{"formula": "LuTaOs2", "sg": "Fm-3m", "xc": "DFT-r2SCAN", "enthalpy of formation [eV atom⁻¹]": -0.43}
{"formula": "NaH4BO4 (sodium tetrahydroxyborate)", "sg": "C2", "expt.": "NaH4BO4 (P-1): formation enthalpy = -378 kcal/mol, or -1.64 eV/atom (298 K)", "xc": "r²SCAN+rVV10", "enthalpy of formation [eV atom⁻¹]": -1.62}